DFT results

## cubic Ir1 Rh1 Si1 Zn1 [F4̄3m]
r2SCAN+D3(BJ)+SOC results
mean atomic volume: 12.8 Å³/atom

## Ti3InS6 [R-3]
r2SCAN+rVV10 results
remark: doubtful
density of states within about 0.4 eV of the Fermi energy: 0.445 states/eV per atom

## tetragonal Al1 Co2 Mo1(110) surface [P4/mmm], 9.5 Å film
DFT (LDA) results
density of states within about 0.2 eV of the Fermi energy: 0.904 states/eV per atom

## Pb5CdSe6 [C2/m], (010) surface, 6.4 Å film
hybrid DFT (HSE06) results
CBM depth below vacuum: 4.28 eV

## trigonal Ag1 F6 K1 Si1 [P312], Mg_Ag center, 1 in 6
DFT (r2SCAN) results
remark: doubtful: the result may have an error that comes from the set-up or the analysis
largest local magnetic moment (spin contribution): 0.143 Bohr magnetons

## tetragonal Cu2 Mo1 Ti5 [I4/mmm], V_Mo⁰ center, 32-atom cell
BEEF-vdW results
density of states within about 0.4 eV of the Fermi energy: 1.405 states/eV per atom

## orthorhombic Au2 Nb2 Rh1 [Immm], Nb_Au⁰ center, 35-atom cell, from the pure elements
r2SCAN+D3(BJ) results
formation energy E_f: 0.55 eV

## triclinic Mo2 N6 Ti1 Zr3 [P1̄]
LAK results
density of states within about 0.4 eV of the Fermi energy: 0.385 states/eV per atom

## hexagonal Bi2 O9 Si3 [P6₃/m], K_Bi center, 1 in 4
SevenNet-0 (machine-learned potential) results
substitution energy E_sub: 1.98 eV

## monoclinic Br2 Co1 Rh1 Te2 [Pm]
DFT-PBEsol results
remark: doubtful
conduction-band effective mass: 0.79 m₀

## monoclinic Ag2 Cu3 F8(110) surface [C2/m], 10.2 Å film
DFT (r2SCAN) results
CBM depth below vacuum: 5.54 eV

## CaPt7Sb2P2 [I4/mmm], Pb substituting for Sb, 1 in 4
SCAN+rVV10 results
density of states within about 0.4 eV of the Fermi energy: 0.349 states/eV per atom